First-principles data

Within HSE, the (F(O)–Sr(La)) defect complex in A-La2O3 (remark: shallow levels aren't counted) is found to have a highest stable charge of 1 e and a lowest stable charge of -2 e. Vac(Mg) in Mg2TeSe (space group P3m1) (site 1a: 0 0 0) was studied in r2SCAN+rVV10 with HSE06 band edges, where its emission width at 300 K (electron capture at charge -1) equals 0.37 eV. C10H10CoN4O4 (space group P21/c) was studied in r2SCAN+rVV10, where its layer net moment equals 3 μB per formula unit, its layer thickness between outermost nuclei equals 6.72 Å, its layer spacing in the crystal equals 6.58 Å and its shortest contact between layers equals 2.06 Å. the hexagonal LaBr3(21-30) surface (outermost layer 2 Br, subsurface Br and La) was studied in r2SCAN+rVV10, where its surface energy equals 0.25 J/m².